First-principles data

[r²SCAN+rVV10] MgCp2 adsorbed on fluorinated anatase TiO2(101), with 5.2 terminal F and 5.2 bridging F per nm², adsorbed as the whole molecule, 0.86 per square nanometre (remark: partly dissociated, with a bond stretched by over 18%; the gap nearly closes, so it's sensitive to the cell and method): change in nonlocal dispersion energy on adsorption = -0.47 eV